The (110) face of orthorhombic HgGaSbTe [I212121] was studied in r2SCAN meta-GGA, where its surface energy equals 0.36 J/m2.